First-principles data

Calculations on an indium-site vacancy (V_{In}) in cubic In2O3 (charge -2, spin 1/2, on the In site with 6 O at a mean 2.19 Å, about C1 symmetry, nucleus: In with 6 O at 2.15 to 2.20 Å, 2.2 Å from the atom with the most spin) with r2SCAN on HSE06 geometries (remark: this charge is never the stable one) yield an e²Qq/h of ¹¹⁵In of 160 MHz and a spin-up minus spin-down electron count in the atom's Voronoi cell of -0.006 electrons.